Simulation summary

KNa4CuO2Se in P4/mmm
functional: r2SCAN
hole eff. mass (ab plane): 12 m₀
effective mass of holes in the c direction: 4.2 m₀

C4H7N3O2S in P2/c
functional: r2SCAN+rVV10
hole effective mass along b: 2.8 m₀

Ba3SrMg2Te2O12 in R3m
functional: r2SCAN
hole eff. mass (ab plane): 2.1 m₀
effective mass of holes in the c direction: 2.1 m₀

CuCrV4O12 in C2
functional: r2SCAN+U
hole effective mass at 4 degrees from the crystallographic a direction: 15 m₀
hole effective mass along b: 19 m₀
hole eff. mass (4° from ab-plane normal): 36 m₀